transition-state theory on r2SCAN+rVV10 gives the reaction O-H* + SiMe3(NHSiMe3) → O-SiMe3* + SiMe3(NH2) (SiMe3(NHSiMe3) = hexamethyldisilazane) on amorphous SiO2 with 4.1 OH per nm² (1.45 nm² cell, gas at 10 Pa) (remark: this method missed its lab check on sticking probabilities; one patch of a glass that a learned potential made; the reference surface relaxed to a lower form; the slab has a lower form) an Arrhenius activation energy for reaction from the adsorbed state (250 °C) of 0.61 eV, a lg(A/s⁻¹) for the forward reaction of the adsorbed reactant, T = 250 °C of 11.4, a log10 k_fwd (k_fwd in s⁻¹, adsorbed reactant) at 250 °C of 5.5, a common logarithm of the rate coefficient for the reverse process (per second) at 250 °C of 3.0 and a log10 of the reactive uptake coefficient at 250 °C of -3.4.